DFT results

Li2Cl3 (space group R-3c)
functional: PBE
density of states within about 0.2 eV of the Fermi energy: 1.104 states/eV per atom

Hf2PdPtGeSi (space group Pmm2)
functional: PBE0
computed smallest valence-to-conduction band gap at the same k-point: 1.837 eV